Q: What does PBEsol give for tetragonal V2TiSb (P4_2/mmc)?
A: The density of states N(E) averaged over approximately EF ± 0.2 eV is 1.253 states/eV per atom.

Q: What does WC give for tetragonal AgNiBa2N (P4/mmm)?
A: The density of states N(E) averaged over approximately EF ± 0.2 eV is 0.494 states/eV per atom.

Task: estimate the HSE06 result for tetragonal AlCaBa2 (P4/mmm).
Answer: density of states N(E) averaged over approximately EF ± 0.2 eV 0.634 states/eV per atom and mean Fermi velocity ⟨vF⟩ 3.803 10⁵ m/s

Q: What does PBEsol give for rhombohedral Ti3W4 (R3m)?
A: The density of states N(E) averaged over approximately EF ± 0.2 eV is 1.030 states/eV per atom, the G_Hill is 78.95 GPa, the Young's modulus E in the Hill approximation is 211.4 GPa, the second-order elastic constant C11 is 329.6 GPa, the second-order elastic constant C12 is 167.2 GPa and the second-order elastic constant C13 is 157.7 GPa.

Q: What does PBEsol give for trigonal AlGa2N2P (P3m1) (-2% biaxial strain in the (11-20) plane)?
A: The density of states N(E) averaged over approximately EF ± 0.2 eV is 0.088 states/eV per atom, the free-carrier plasma energy averaged over all directions is 2.054 eV, the (ρλ)_avg over directions is 56.87 10⁻¹⁶ Ω m², the strain energy per atom is 9.981 meV/atom and the average of the two in-plane principal stresses (tension taken as positive) is -5.926 GPa.

Q: What does r2SCAN give for AlB2-type MgB2 (P6/mmm) (+3% uniaxial strain along [11-20], other dimensions held)?
A: The density of states N(E) averaged over approximately EF ± 0.2 eV is 0.224 states/eV per atom, the mean Fermi velocity ⟨vF⟩ is 8.617 10⁵ m/s, the strain energy per atom is 11.70 meV/atom and the uniaxial normal stress (compression negative) is 12.54 GPa.

Q: What does PBEsol give for V5Ni (P2/m) (+1.5% biaxial strain in the (001) plane) (remark: doubtful: it relaxed to a cell whose proportions differ from the given one's by over 8%)?
A: The density of states N(E) averaged over approximately EF ± 0.2 eV is 1.234 states/eV per atom, the strain energy per atom is 4.727 meV/atom and the average of the two in-plane principal stresses (tension taken as positive) is 3.868 GPa.

Q: What does HSE06 give for tetragonal Al2Co3Zn (P4/mmm) (on the lattice of MgCo3Al2)?
A: The density of states N(E) averaged over approximately EF ± 0.2 eV is 0.218 states/eV per atom.

Q: What does HSE06 give for VTi3C2N2 (P4/mmm)?
A: The density of states N(E) averaged over approximately EF ± 0.2 eV is 0.339 states/eV per atom.

Task: estimate the r²SCAN+D3(BJ)+SOC result for tetragonal ZnRh2Nb (I4/mmm).
Answer: density of states N(E) averaged over approximately EF ± 0.2 eV 0.347 states/eV per atom and mean Fermi velocity ⟨vF⟩ 5.950 10⁵ m/s

Q: What does HSE06 give for tetragonal PdNiPt8 (P4/m)?
A: The density of states N(E) averaged over approximately EF ± 0.2 eV is 0.494 states/eV per atom, the near-EF spin polarization is -40.12 % and the maximum local spin moment is 1.475 Bohr magnetons.

Q: What does SCAN+rVV10 give for Pb2GeSi7 (Imm2)?
A: The density of states N(E) averaged over approximately EF ± 0.2 eV is 0.050 states/eV per atom.

Task: estimate the r2SCAN result for hexagonal CuHf4C2S (P-6m2).
Answer: density of states N(E) averaged over approximately EF ± 0.2 eV 0.607 states/eV per atom

Q: What does HSE06 give for orthorhombic Cu3Mo (Pmmm) (remark: doubtful)?
A: The density of states N(E) averaged over approximately EF ± 0.2 eV is 0.392 states/eV per atom.

Q: What does r²SCAN+SOC give for TaNb2CN2 (Cm)?
A: The density of states N(E) averaged over approximately EF ± 0.2 eV is 0.455 states/eV per atom.

Task: estimate the HSE06 result for CaPtGeSi2 (I4mm) (on the lattice of CaNiGeSi2).
Answer: density of states N(E) averaged over approximately EF ± 0.2 eV 0.202 states/eV per atom

Q: What does PBEsol give for trigonal Al3InN2As2 (P3m1)?
A: The density of states N(E) averaged over approximately EF ± 0.2 eV is 0.085 states/eV per atom.

Q: What does PBEsol give for tetragonal Zn4Ag3Pt (P4/mmm)?
A: The density of states N(E) averaged over approximately EF ± 0.2 eV is 0.270 states/eV per atom.

Q: What does AM05 give for tetragonal InAuNi2 (P4/mmm) (on the lattice of Pd2AuIn)?
A: The density of states N(E) averaged over approximately EF ± 0.2 eV is 0.479 states/eV per atom and the maximum local spin moment is 0.000 Bohr magnetons.

Q: What does mTASK give for Ag3Sn4 (R-3m)?
A: The density of states N(E) averaged over approximately EF ± 0.2 eV is 0.379 states/eV per atom.

Task: estimate the TASK result for cubic CdScLaZn (F-43m).
Answer: density of states N(E) averaged over approximately EF ± 0.2 eV 0.883 states/eV per atom and mean Fermi velocity ⟨vF⟩ 3.572 10⁵ m/s

Q: What does vdW-DF-cx give for orthorhombic AlMo5 (Cmmm)?
A: The density of states N(E) averaged over approximately EF ± 0.2 eV is 0.962 states/eV per atom.

Q: What does r²SCAN+SOC give for tetragonal SnAg4Sb (P4/mmm) (+1% biaxial strain in the (110) plane)?
A: The density of states N(E) averaged over approximately EF ± 0.2 eV is 0.334 states/eV per atom, the strain energy per atom is 1.097 meV/atom and the average of the two in-plane principal stresses (tension taken as positive) is 0.813 GPa.

Task: estimate the HSE06 result for TiCoAl5 (P4/mmm).
Answer: density of states N(E) averaged over approximately EF ± 0.2 eV 0.263 states/eV per atom, G_Hill 80.05 GPa, Young's modulus E in the Hill approximation 197.8 GPa, second-order elastic constant C11 255.2 GPa, second-order elastic constant C12 50.97 GPa and second-order elastic constant C13 63.28 GPa

Q: What does LDA give for tetragonal Sn2La (I4_1/amd)?
A: The density of states N(E) averaged over approximately EF ± 0.2 eV is 0.397 states/eV per atom.

Q: What does optB88-vdW give for tetragonal AlCo2Ge (P4/mmm) (on the lattice of Co2AlSi)?
A: The density of states N(E) averaged over approximately EF ± 0.2 eV is 0.408 states/eV per atom, the mean Fermi velocity ⟨vF⟩ is 4.319 10⁵ m/s, the near-EF spin polarization is 13.63 % and the maximum local spin moment is 0.596 Bohr magnetons.

Task: estimate the r2SCAN result for tetragonal ZnMgBa (P4/nmm) (on the lattice of BaMgAu) (remark: doubtful: the average over energy may be far from the value at the Fermi level itself, and can even change the other way).
Answer: density of states N(E) averaged over approximately EF ± 0.2 eV 0.706 states/eV per atom

Q: What does HSE06 give for RhCuAl (P-3m1)?
A: The density of states N(E) averaged over approximately EF ± 0.2 eV is 0.417 states/eV per atom.

Q: What does r²SCAN+D3(BJ) give for orthorhombic IrCrSe (Cmcm)?
A: The density of states N(E) averaged over approximately EF ± 0.2 eV is 0.406 states/eV per atom.

Task: estimate the PBEsol result for tetragonal AgY2Cd (P4/mmm).
Answer: density of states N(E) averaged over approximately EF ± 0.2 eV 1.011 states/eV per atom, mean Fermi velocity ⟨vF⟩ 2.758 10⁵ m/s, G_Hill 26.15 GPa, Young's modulus E in the Hill approximation 69.65 GPa, second-order elastic constant C11 89.78 GPa and second-order elastic constant C12 59.53 GPa

Q: What does TM give for hexagonal InAgNa2Se2 (P-6m2)?
A: The density of states N(E) averaged over approximately EF ± 0.2 eV is 0.145 states/eV per atom.

Task: estimate the r2SCAN result for rhombohedral CrZr2N (R-3m).
Answer: density of states N(E) averaged over approximately EF ± 0.2 eV 0.587 states/eV per atom, mean Fermi velocity ⟨vF⟩ 3.578 10⁵ m/s, near-EF spin polarization 15.99 % and maximum local spin moment 4.013 Bohr magnetons